Computed values

Within BEEF-vdW, C7H8N4Te in P21 (at a pressure of 3 GPa) is found to have a hole mass (harmonic mean over directions) of 1.870 m_e.